Calculated properties

PBEsol predicts that polar o-Hf0.75Zr0.25O2 with 3.12% of the cations replaced by Si (zero stress, one Hf23Zr8SiO64 SQS supercell, coherent switching path through the t-phase) (remark: the same calculation in r2SCAN+rVV10 missed its lab check; the tetragonal structure is distorted; real films switch at far lower fields) has a forward-switching intrinsic E_c, from the steepest gradient of the energy–polarization path of 12.8 MV/cm and an intrinsic coercive field from max. dE/dP along the path, backward switching of 11.5 MV/cm.
PBEsol on HSE06 geometries predicts that an Ir-on-Si substitution in 4H-SiC (4H polytype, charge -2, spin 3/2, on the hexagonal site of Si, about C3v symmetry, nucleus: Ir with 4 C at 2.06 to 2.08 Å, part of the defect and with the most spin) has a spin density integrated over the atom's Voronoi cell of 1.022 electrons.